Simulation summary

With HSE06 hybrid DFT, we obtain for a (001)-oriented ordered Sr0.5Ca0.5ZnF4 surface (space group #82) (terminated by 2 F over CaZn, from the bulk band edges) an ionization potential of 10.05 eV.

Calculations on a (11-1)-oriented AgInTeS surface (space group #9) (terminated by Te over In, Te and In, from the bulk band edges) with r2SCAN+rVV10 yield an ionization potential of 5.31 eV.

Calculations on a (111) slab of sulvanite (Cu3VS4) (terminated by 3 Cu over S, from the bulk band edges) with r2SCAN meta-GGA yield an ionization potential of 5.96 eV.

Calculations on a (0001)-oriented ordered W0.75Mo0.25S2 surface (space group #187) (terminated by S over W, S, S, W, S, S and Mo, from the bulk band edges) with HSE06 hybrid DFT yield an ionization potential of 5.50 eV.